Calculated properties

We ran DFT (r2SCAN) on GaHf2Si [P2_1/m] and found that its elastic stiffness C46 is 31.1 GPa.
We ran DFT (r2SCAN) on Zn5NiLa2 [Cmcm] and found that its C_abs/V of a small sphere in water (400–700 nm) is 18 μm²/μm³ and its C_abs/V of a small sphere in water (700–1350 nm) is 4.2 μm²/μm³.
We ran DFT (r2SCAN) on Pd8La2B [Amm2] and found that its resistivity × MFP, worst axis is 32.8 ×10⁻¹⁶ Ω m².
When NiCr5O9 [P-3] is calculated with hybrid DFT (HSE06), the computed band gap Eg is 1.7 eV.
We ran r2SCAN+U on Cr2P3TeO12 [Cc] and found that its effective mass of holes at 13° to the ab-plane normal is 7.7 mₑ, its b-axis hole effective mass is 23 mₑ and its hole effective mass at 13° from the a axis is 30 mₑ.
We ran r2SCAN+rVV10 on C4H14Br4N2Sn [P2_1/c] and found that its Pugh's ratio B/G is 2.30, its longitudinal sound velocity is 2.59 km s⁻¹, its sound velocity vT (shear mode) is 1.36 km s⁻¹, its Debye velocity is 1.52 km s⁻¹, its TD is 195 K and its κ_min is 0.55 W m-1 K-1.
We ran DFT (r2SCAN) on NbCaO2N [Pmc2_1] and found that its E_form is -2.5 eV/atom.
We ran DFT (r2SCAN) on NbFeGa [Imma] and found that its ε1 at 633 nm is 1.1 and its optical dielectric constant (imaginary part, 633 nm) is 23.